Simulation summary

Within DFT-PBEsol, MgLu₂SiSe₆ (R3̄) is found to have an atomic volume of 23.4 Å³/atom.

Ag4Co3IrTe8 (R-3m) (-3% biaxial strain in the (0001) plane) was studied in DFT-HSE06, where its electronic density of states near the Fermi level (within about 0.4 eV) equals 0.205 states/eV per atom, its ΔE vs. the undeformed cell equals 19.33 meV/atom and its direction-averaged in-plane stress σ_ip (positive for tension) equals -4.012 GPa.

Mo₂TiZr₂N₅ (R3m) was studied in DFT-PBEsol, where its atomic volume equals 10.5 Å³/atom.

Zr4TiZn5 (P4/mmm) was studied in AM05, where its optical reflectance for 589 nm light equals 57.67 %, its RI at 589 nm equals 3.351, its imaginary part of the refractive index at 589 nm equals 3.569, its RI at 193 nm equals 1.993 and its imaginary part of the refractive index at 193 nm equals 1.813.

Within DFT-HSE06, PdPt₃In₄ (Im3̄m) (under uniaxial strain of -0.75% in the [110] direction) is found to have an electronic density of states near the Fermi level (within about 0.2 eV) of 0.287 states/eV per atom, a ΔE vs. the undeformed cell of -0.539 meV/atom and a uniaxial stress (+ tensile, − compressive) of 0.137 GPa.

Within PBEsol+SOC, CeCu₂Si₂ (I4/mmm) is found to have an electronic density of states near the Fermi level (within about 0.2 eV) of 1.601 states/eV per atom.

Al6N2P3As (P3m1) was studied in DFT-PBEsol, where its elastic stiffness constant C44 equals 37.58 GPa, its Poisson's ratio ν_H in the Hill approximation equals 0.312, its Vickers hardness predicted by an empirical model equals 6.390 GPa, its isotropic aggregate V_P equals 7.333 km s⁻¹, its transverse sound velocity v_t of the polycrystalline aggregate equals 3.831 km s⁻¹ and its θ_D from the mean sound velocity equals 494.6 K.

Within DFT (LDA), TiAu₄ (I4/m) (remark: doubtful: the average over energy may be far from the value at the Fermi level itself, and can even change the other way) is found to have an electronic density of states near the Fermi level (within about 0.2 eV) of 0.685 states/eV per atom.